Computed values

r²SCAN+D4 predicts that MoSeS (space group P-6m2) has an average volume per atom of 19.4 Å³ per atom.

r2SCAN predicts that NaMnTe2 (space group R-3m) has an average volume per atom of 27.1 Å³ per atom.

r2SCAN gives Sc4RhPt3 intermetallic (space group Im-3m, no. 229) an average volume per atom of 17.4 Å³ per atom.

r²SCAN+rVV10 gives Nb3BiSbTe5 (space group Fmm2, no. 42) an average volume per atom of 24.3 Å³ per atom.

r2SCAN gives TaNb5Sn2 intermetallic (space group P4/mmm, no. 123) an average volume per atom of 18.8 Å³ per atom.

r2SCAN predicts that the mercury platinum oxide HgPt2O6 (space group Pnnm, no. 58) has an average volume per atom of 11.5 Å³ per atom.

r²SCAN+rVV10 gives the hafnium nickel bismuth antimonide Hf3Ni3Bi3Sb (space group R3c, no. 161) an average volume per atom of 19.3 Å³ per atom.

r²SCAN+U gives the calcium cobalt titanium oxide CaCoTi2O6 (space group R3, no. 146) an average volume per atom of 10.9 Å³ per atom.

r2SCAN gives SnCuIr3Ta3NaGeSb2 (space group R3m, no. 160) an average volume per atom of 19.5 Å³ per atom.

r²SCAN+rVV10 gives LuBe2B2O7H (space group C2, no. 5) an average volume per atom of 9.7 Å³ per atom.

r2SCAN predicts that SrGe2O5 (space group Pnma, no. 62) has an average volume per atom of 14.7 Å³ per atom.

r2SCAN gives Na2BiSbSe4 (space group P21/c) an average volume per atom of 26.7 Å³ per atom.